{"formula": "Sn₂La₃Ca", "sg": "No. 164", "xc": "DFT (PBE)", "remark": "doubtful: the cell and its end members may not have kept one structure", "ΔH_mix relative to La₂Sn (P63/mmc) and Ca₂Sn (P63/mmc) [meV atom⁻¹]": 20.87}